Compound	System	Method	Remark	Result
bare Ru(0001) surface	reaction SiH3(NiPr2) → SiH3* + NiPr2* (SiH3(NiPr2) = (diisopropylamino)silane), surface cell area 1.01 nm²	RPBE//r²SCAN+rVV10	r2SCAN+rVV10 missed its lab check on barriers	transition-state energy relative to the separated reactants -0.21 eV
methylated amorphous SiO2 as a model for SiOCH, with 2.8 Si–CH3 nm⁻² and 1.4 OH nm⁻²	reaction C-H* + RuO4 → C-(RuO4·H)* at a full inhibitor layer of butyltrihydroxysilane (bound by Si(nBu)(OH)3 → SiC4H11O3* + H*; 2.8 per nm²), less one molecule per cell,, surface cell area 1.45 nm²	HSE06-D3(BJ)//r²SCAN+rVV10	not checked against measurements; its electronic state is in doubt; one patch of a glass that a learned potential made; the slab may have a lower form	transition-state energy relative to the separated reactants 0.49 eV; activation barrier relative to the adsorbed state 1.31 eV; ΔE‡ shift of the TS level by the inhibitor (inhibited − uninhibited, best site on each) -0.11 eV
bare TiN(100)	reaction MoO2Cl2 → MoO2Cl* + Cl* at a full inhibitor layer of diethyl sulfide (bound by Et2S → C2H5S* + C2H5*; 2.2 per nm²), less one molecule per cell,, 1.78 nm² cell	rev-vdW-DF2//r²SCAN+rVV10	not checked against measurements; from a constrained structure, not a true saddle	transition-state energy relative to the separated reactants -2.66 eV; activation barrier relative to the adsorbed state 1.21 eV; ΔE‡ shift of the TS level by the inhibitor (inhibited − uninhibited, best site on each) 0.59 eV
phosphosilicate glass (PSG) with P:Si = 1:8 (Si32P4O74 model)	reaction P-O + NH3 → P-NH2 + H-O of one molecule with one P-O bond, for cleavage of one typical 1.55 Å bond between the P under attack (bound to 4 O) and the departing O (bound to 1 P and 1 Si, bond angle 147°)	r²SCAN+rVV10	barely checked against measurements; the glass is a bond-switching model; probably about 0.2 eV too low, to judge by coupled cluster on molecules	transition state energy E_TS (referenced to the free gas and pristine glass) 1.52 eV; E_act with respect to the molecule's most favorable state next to the bond 1.91 eV
bare Cu(111) surface	reaction Ru(tmm)(CO)3 → Ru(CO)3* + tmm* (Ru(tmm)(CO)3 = tricarbonyl(trimethylenemethane)ruthenium) at a full inhibitor layer of 1-octanethiol (bound by OctSH → C8H17S* + ½ H2; 6.1 per nm²), less one molecule per cell,, surface cell area 1.48 nm²	optB88-vdW//r²SCAN+rVV10	not checked against measurements; from a constrained structure, not a true saddle; the inhibitors move aside, over an unknown barrier	transition-state energy relative to the separated reactants 3.09 eV; activation barrier relative to the adsorbed state 3.88 eV; ΔE‡ shift of the TS level by the inhibitor (inhibited − uninhibited, best site on each) 3.19 eV
monoclinic ZrO2(-111), hydroxylated (4.5 bridging OH per nm²)	reaction O-[C3H9Si]* + HfCl4 → O-HfCl3* + [C3H9Si]Cl at a full inhibitor layer of (dimethylamino)trimethylsilane (bound by SiMe3(NMe2) + H* → SiC3H9* + C2H7N; 3.0 per nm²), surface cell area 1.33 nm²	r²SCAN+rVV10	not checked against measurements; the top may be a constrained point on the way into the layer	transition-state energy relative to the separated reactants 0.47 eV
amorphous HfO2 with 6.7 OH/nm²	reaction SiMe2(nBu)(NMe2) → SiMe2(nBu)* + NMe2* (SiMe2(nBu)(NMe2) = butyl(dimethylamino)dimethylsilane), surface cell area 1.19 nm²	HSE06-D3(BJ)//r²SCAN+rVV10	r2SCAN+rVV10 missed its lab check on barriers; a lower path may exist; one patch of a glass that a learned potential made	transition-state energy relative to the separated reactants 0.18 eV
a-MgSiO3	reaction Si-O + NH3 → Si-NH2 + H-O of one molecule with one Si-O bond, mean from a sample of 3 typical bonds	r²SCAN on r²SCAN+rVV10 geometries	barely checked against measurements; a learned potential made the glass; probably about 0.2 eV too low, to judge by coupled cluster on molecules; the search is unsure in glasses with a metal; at some sites the attacked bond doesn't fully break	transition state energy E_TS (referenced to the free gas and pristine glass) 2.86 eV
bare Mo(110) surface	reaction [C4H9S]* + Ru(EtCp)2 → EtCp* + [C4H9S]Ru(EtCp) (Ru(EtCp)2 = bis(ethylcyclopentadienyl)ruthenium) at a full inhibitor layer of butanethiol (bound by BuSH → C4H9S* + ½ H2; 5.9 per nm²), less one molecule per cell,, surface cell area 1.54 nm²	r²SCAN+rVV10	not checked against measurements; a structure isn't fully relaxed; from a constrained structure, not a true saddle	transition-state energy relative to the separated reactants 4.49 eV; activation barrier relative to the adsorbed state 5.18 eV
Si(100)-(2×1), with one H on each dimer atom	reaction Si-H* + Mo(NMe2)4 → Si-NMe2* + MoH(NMe2)3 (Mo(NMe2)4 = tetrakis(dimethylamido)molybdenum), 1.18 nm² cell	rev-vdW-DF2//r²SCAN+rVV10	r2SCAN+rVV10 missed its lab check on barriers; from a constrained structure, not a true saddle	transition-state energy relative to the separated reactants 0.24 eV
otherwise hydrogen-covered 4H-SiC(0001)	reaction C3H8(g) → CH(CH3)2* + H* (dissociative adsorption) at two neighbouring top atoms (bare Si and bare Si), 0.98 nm² supercell	rev-vdW-DF2//r²SCAN+rVV10	r2SCAN+rVV10 missed its lab check on barriers; a higher saddle may lie on the way; a spin crossing wasn't calculated; its electronic state is in doubt	transition-state energy relative to the separated reactants 0.38 eV
hydrogenated amorphous silicon carbonitride (a-SiCN:H, 39 at.% H, Si36N22C28H54 cell)	reaction Si-C + HF → Si-F + H-C of one molecule with one Si-C bond, at one 1.87 Å bond chosen for a low-lying TS, where the attacked Si has 4 C neighbors and the leaving C has 1 H and 3 Si, at 85°, 104° and 123° to the bond	r²SCAN+rVV10	barely checked against measurements; the glass is a bond-switching model; probably about 0.2 eV too low, to judge by coupled cluster on molecules	transition state energy E_TS (referenced to the free gas and pristine glass) 0.51 eV; E_act with respect to the molecule's most favorable state next to the bond 1.12 eV
bare W(110)	reaction [C5H7O2]* + Mo(PhEt)2 → [C5H7O2]Mo(PhEt)* + PhEt (Mo(PhEt)2 = bis(ethylbenzene)molybdenum) at a full inhibitor layer of acetylacetone (enol) (bound by Hacac → C5H7O2* + ½ H2; 2.7 per nm²), 1.48 nm² cell	rev-vdW-DF2//r²SCAN+rVV10	not checked against measurements; from a constrained structure, not a true saddle; the constraint may raise the top	transition-state energy relative to the separated reactants 3.04 eV; activation barrier relative to the adsorbed state 3.69 eV
amorphous SiO_x network with stoichiometry x = 1.75 (represented by Si40O70)	reaction Si-O + NH3 → Si-NH2 + H-O of one molecule with one Si-O bond, mean from a sample of 3 typical bonds	r²SCAN on r²SCAN+rVV10 geometries	barely checked against measurements; the glass is a bond-switching model; probably about 0.2 eV too low, to judge by coupled cluster on molecules; at some sites the attacked bond doesn't fully break	transition state energy E_TS (referenced to the free gas and pristine glass) 2.13 eV
amorphous Al2O3 with 7.2 OH/nm²	reaction PCl3 → PCl2* + Cl*, surface cell area 1.11 nm²	HSE06-D3(BJ)//r²SCAN+rVV10	r2SCAN+rVV10 missed its lab check on barriers; a lower path may exist; one patch of a glass that a learned potential made; the slab has a lower form	transition-state energy relative to the separated reactants 0.34 eV
OSG (SiCOH) with a Si-CH2-Si to Si-O-Si ratio of 1:3 (Si32C16O48H32 cell)	reaction Si-O + HF → Si-F + H-O of one molecule with one Si-O bond, attack on Si bonded to 3 O and 1 C, cleaving one 1.63 Å bond to O that bridges 2 Si at 138°, site chosen for low TS energy	rev-vdW-DF2 on r²SCAN+rVV10 geometries	barely checked against measurements; the glass is a bond-switching model; probably about 0.2 eV too low, to judge by coupled cluster on molecules; the highest of 2 saddles	transition state energy E_TS (referenced to the free gas and pristine glass) 0.41 eV; E_act with respect to the molecule's most favorable state next to the bond 0.88 eV